DFT results

When Co₃Ti₃Si₂Ge (space group P6̄) is calculated with DFT-r2SCAN, the density is 6.396 g/cm³, the mean distance to the nearest neighbour is 2.404 Å, the lattice constant a is 6.036 Å, the lattice constant c is 3.696 Å and the mean distance from the Co site to its 4 nearest neighbours is 2.347 Å.